First-principles data

| crystal | symmetry | case | theory | remark | directionally averaged tensile surface stress [N/m] |
|---|---|---|---|---|---|
| FeCr2Se4 | C2/m, #12 | (100)-oriented surface, terminated by Cr over Se | r2SCAN meta-GGA | - | -0.2 |
| MgZn3F8 | Cm | (010) surface, ending in MgZn3F8 over MgZn3F8 | r2SCAN meta-GGA | - | 0.9 |
| yttrium platinum borocarbide | I4/mmm, #139 | (101)-oriented surface, terminated by half a plane of Y over Pt | r2SCAN meta-GGA | - | 1.5 |
| PtB | R-3m | (0001) surface, ending in Pt over B | r2SCAN meta-GGA | - | -5.0 |
| La9AlSn2 | P4/mmm, #123 | (101)-oriented surface, terminated by half a plane of La over LaSn, 2 La and LaAl | r2SCAN meta-GGA | - | 1.1 |
| Pr2Pd2In | P4/mbm, #127 | (100)-oriented surface, terminated by half a plane of In over Pd | r2SCAN meta-GGA | - | 0.3 |
| YNiSn | Pnma | (101) surface, ending in Y over YNiSn | r2SCAN meta-GGA | - | 0.3 |
| LiTbSe2 | R-3m, #166 | (10-17)-oriented surface, terminated by half a plane of Li over Se | r2SCAN meta-GGA | 4f levels left out | 0.3 |
| Hg3BeS4 | I-42m, #121 | (001)-oriented surface, terminated by half a plane of Hg over 2 S | r2SCAN meta-GGA | - | 0.0 |
| CaGa2As2 | R-3m, #166 | (10-11)-oriented surface, terminated by half a plane of Ca over As | r2SCAN meta-GGA | - | 0.5 |
| V4SiSb2 | I4/mcm | (100) surface, ending in half a plane of Sb over V, half a plane of Sb and V | r2SCAN meta-GGA | - | 1.4 |
| FeB-type YCu | - | (102)-oriented surface, terminated by 2 Cu over Y | r2SCAN meta-GGA | - | 1.0 |
| MgCu4Sn-type YMgNi4 | - | (100)-oriented surface, terminated by half a plane of Y over 2 Ni | r2SCAN meta-GGA | - | 1.9 |
| LaY3As4 | Cmmm, #65 | (110)-oriented surface, terminated by half a plane of LaY over 2 As | r2SCAN+rVV10 | - | -0.3 |
| Ti3As | P42/n, #86 | (001)-oriented surface, terminated by Ti (out of TiAs) over As (out of TiAs) and Ti | r2SCAN meta-GGA | - | 0.6 |
| IrBi2 | P21/c, #14 | (100)-oriented surface, terminated by Bi over Ir | r2SCAN+rVV10 | - | 0.5 |
| Ti7MoN8 | Fm-3m | (110) surface, ending in half a plane of Ti4N4 over Ti3MoN4 | r2SCAN meta-GGA | - | 1.1 |
| CaPdSn2 | Cmcm, #63 | (100)-oriented surface, terminated by CaPdSn2 over CaPdSn2 | r2SCAN meta-GGA | - | 1.7 |
| Ag2HgSiS4 | I-42m, #121 | (110)-oriented surface, terminated by half a plane of Ag over S | r2SCAN meta-GGA | - | 0.4 |
| Ba3Cd2As4 | C2/m, #12 | (010)-oriented surface, terminated by Ba3Cd2As4 over Ba3Cd2As4 | r2SCAN+rVV10 | - | 0.4 |
| Sc6S5 | C2/m, #12 | (10-1)-oriented surface, terminated by Sc6S5 over Sc6S5 | r2SCAN meta-GGA | - | 1.9 |
| barium hydride | P63/mmc, #194 | (10-10)-oriented surface, terminated by half a plane of H over BaH | r2SCAN meta-GGA | - | -0.2 |
| AuSn4 | I41/a, #88 | (103)-oriented surface, terminated by AuSn over Sn | r2SCAN meta-GGA | - | 0.7 |
| VNi4P16 | C2/c, #15 | (10-1)-oriented surface, terminated by P over Ni and 3 P | r2SCAN meta-GGA | - | 1.0 |
| NiV2S4 | C2/m | (20-1) surface, ending in S over VS | r2SCAN meta-GGA | - | 1.6 |
| In3GaSb4 | I-42m, #121 | (001)-oriented surface, terminated by half a plane of In over 2 Sb | r2SCAN+rVV10 | - | 0.5 |
| BST50 | P4/mmm, #123 | (101)-oriented surface, terminated by half a plane of SrO over TiO2 | r2SCAN meta-GGA | - | -1.1 |
| YZn3 | Pnma, #62 | (101)-oriented surface, terminated by YZn over Zn | r2SCAN meta-GGA | - | 0.7 |
| Th5Bi3 | P63/mcm, #193 | (10-11)-oriented surface, terminated by half a plane of Th over Bi, Th, ThBi, Th, Bi, 2 Th and Bi | r2SCAN+rVV10 | - | 1.8 |
| Fe2Ga3 | P-3m1, #164 | (11-20)-oriented surface, terminated by Fe2Ga3 over Fe2Ga3 | r2SCAN meta-GGA | - | 1.0 |
| K3Ho(PO4)2 | P21/m | (100) surface, ending in half a plane of K over O | r2SCAN meta-GGA | - | 0.2 |
| Ta5Ge3 | I4/mcm, #140 | (101)-oriented surface, terminated by Ta over Ge | r2SCAN meta-GGA | - | 1.2 |